DFT results

Task: estimate the RPBE//rev-vdW-DF2 result for PF* → F* + P* on Al-terminated NiAl(100) (remark: not checked against measurements).
Answer: ΔrE for separately adsorbed species -1.83 eV

Q: What does r2SCAN on r2SCAN+rVV10 geometries give for the reaction Nb-O + HCl → Nb-Cl + H-O of one molecule with one Nb-O bond in amorphous Nb2O5 (at one 1.87 Å bond picked for a low product, with the attacked Nb bonded to 5 O, and the leaving O to 2 Nb at an angle of 111° to the bond) (remark: the same calculation in r2SCAN+rVV10 missed its lab check on reaction energies; a learned potential made the glass; other bonds change too; the search is unsure in glasses with a metal; the molecule splits at another bond first; the attacked bond doesn't fully break)?
A: The E(product) − E(empty glass) − E(free molecule) is -0.63 eV.

Q: What does RPBE//r2SCAN+rVV10 give for the reaction O-H* + O-AlMe2* → (O)2AlMe* + CH4 (later ligand exchange; following O-H* + AlMe3 → O-AlMe2* + CH4; the grafted Al is bonded to one O and one OH of the surface) on OH-terminated α-cristobalite SiO₂(101) with 4.9 OH nm⁻² as single silanols (1.63 nm² cell) (remark: not checked against measurements)?
A: The reaction energy to the separated products is -1.13 eV, the reaction energy, separated-product limit, at the best site found is -1.09 eV, the reaction energy to the adsorbed products, before desorption is -0.96 eV and the energy required to desorb the gaseous product is -0.16 eV.

Task: estimate the rev-vdW-DF2//r2SCAN+rVV10 result for the reaction Cl* + H* → HCl(g) (recombinative desorption) at two top atoms that face each other across a trough (In-Cl and N-H) on otherwise clean InN(10-10) (1.61 nm² cell) (remark: not checked against measurements).
Answer: reaction energy to the separated products 2.84 eV

Task: estimate the rev-vdW-DF2//r2SCAN+rVV10 result for the reaction O-H* + Ti(NMe2)4 → O-Ti(NMe2)3* + HNMe2 (first ligand exchange) on hydroxylated bixbyite In2O3(111), with 3.4 bridging OH per nm² (1.78 nm² cell) (remark: not checked against measurements; other bonds change too).
Answer: energy of the separated products relative to the separated reactants -1.53 eV, E_rxn with the gaseous product still adsorbed, relative to the separated reactants -2.11 eV and ΔE_des of the gaseous product 0.57 eV

Task: estimate the RPBE//rev-vdW-DF2 result for the reaction SiH4* + Cl* → SiH3* + HCl* on Mo(321) precovered with 7.2 Cl per nm² (1.11 nm² cell) (remark: not checked against measurements; an adsorbed state may be short-lived; it may split as it lands).
Answer: ΔrE for separately adsorbed species 0.01 eV

Task: estimate the RPBE//rev-vdW-DF2 result for the reaction Rh(C2H4)(acac)* → Rh(acac)* + C2H4* on Rh(100) (acac: acetylacetonate) (remark: this method puts whole depositions too far uphill).
Answer: ΔrE for separately adsorbed species 0.36 eV

Q: What does RPBE//rev-vdW-DF2 give for C₆H₆* → cyclo[CCHCHCHCHCH]* + H* on the Pt(111) surface (remark: not checked against measurements)?
A: The ΔrE for separately adsorbed species is 1.02 eV.

Q: What does RPBE//rev-vdW-DF2 give for the reaction O2* → 2 O* on Ir(211) precovered with 1.6 hfac per nm² (1.82 nm² cell, hfac: hexafluoroacetylacetonate) (remark: not checked against measurements)?
A: The ΔrE for separately adsorbed species is -2.07 eV.

Q: What does RPBE//r2SCAN+rVV10 give for the etch step (*N)3Si(NH2) + HF(g) + HF(g) → (*N)3SiF + HF(g) + NH3(g) (HF replacing NH2, with a second HF as the proton's relay) on a-Si₃N₄ with 4.3 NH₂/nm² and 4.3 NH/nm² (at the Si that starts bonded to N at 1.72, N at 1.75, N at 1.77 and N at 1.77 Å, whose 1.72 Å bond breaks, 1.16 nm² cell) (remark: not checked against measurements; its edge-sharing tetrahedra may be unusually reactive; one patch of a glass that a learned potential made; one site of one small amorphous model; the surface is metastable, as it has a lower form)?
A: The ΔE_rxn with reactants and products at infinite separation is -1.18 eV, the energy of reaction from infinitely separated reactants to surface-bound products prior to desorption is -1.53 eV and the desorption energy E_des of both gas-phase products is 0.35 eV.

Task: estimate the HSE06-D3(BJ)//r2SCAN+rVV10 result for the reaction F* + H* → HF(g) (recombinative desorption) at the two atoms of one dimer (Si-F and Si-H) on otherwise H-covered 3C-SiC(001)-2×1 (1.52 nm² cell) (remark: not checked against measurements).
Answer: reaction energy to the separated products 4.33 eV

Task: estimate the RPBE//rev-vdW-DF2 result for the reaction Si₃H₈* → SiH₃SiHSiH₃* + H* on Si-terminated MnP-type RhSi(011) (axes b < a < c) precovered with 8.8 Cl per nm² (1.58 nm² cell) (remark: not checked against measurements; an adsorbed state may be short-lived).
Answer: ΔrE for separately adsorbed species -0.79 eV